Calculated properties

formula & symmetry & theory & density of states at the Fermi energy [per eV per atom] \\
\hline
PtRh$_2$Ru & P4/mmm, no. 123 & r²SCAN & 0.94 \\
As$_2$Ca$_3$InN & Immm, no. 71 & r²SCAN & 0.005 \\
CoNiO$_4$Rh & P4$_1$22, no. 91 & r2SCAN+U & 0.38 \\
Mg5Ga3 & I4/mcm & r²SCAN & 0.33 \\
P$_3$Pd$_3$Sr$_2$ & Immm, no. 71 & r²SCAN & 0.26 \\
CaRuRhAs2 & I-4m2 & r²SCAN & 0.38 \\
Au$_2$In$_3$La & C2/m, no. 12 & r²SCAN & 0.31 \\
Pd$_8$Pt$_2$Sn & C2/m, no. 12 & r²SCAN & 1.12 \\
Pr3Ag4Sn4 & Immm & r²SCAN & 0.20 \\
Co$_2$GeTi & P6$_3$/mmc, no. 194 & r²SCAN & 0.37 \\
InMoTi$_2$ & P4/mmm, no. 123 & r²SCAN & 0.66 \\
Ge$_2$Li$_7$ & Cmmm, no. 65 & r²SCAN & 0.11 \\
Ir$_3$Zr & P6$_3$/mmc, no. 194 & r²SCAN & 0.63 \\
Y2Rh3Al & R-3m & r²SCAN & 0.42 \\
Au$_2$SnSr$_3$ & P4/mmm, no. 123 & r²SCAN & 0.53 \\
CeMn2Al10 & Cmcm & r²SCAN & 0.52 \\
Ba$_2$Ni$_2$Si & R$\bar{3}$m, no. 166 & r2SCAN+rVV10 & 0.57 \\
ErGeRh & Pnma, no. 62 & r²SCAN & 0.37 \\
Ag2CuSiSe4 & I-4 & r²SCAN & 0.98 \\
Li2Cu2UTe4 & C2/m & r2SCAN+rVV10 & 0.26 \\
BaNi$_5$Si$_3$ & Cmcm, no. 63 & r²SCAN & 0.46 \\
Ca$_3$Ga$_4$Mg$_7$ & C2/m, no. 12 & r²SCAN & 0.42 \\
FeIr$_9$Ta$_2$ & P4/mmm, no. 123 & r²SCAN & 0.53 \\
PdRhY$_3$ & P$\bar{1}$, no. 2 & r²SCAN & 0.71 \\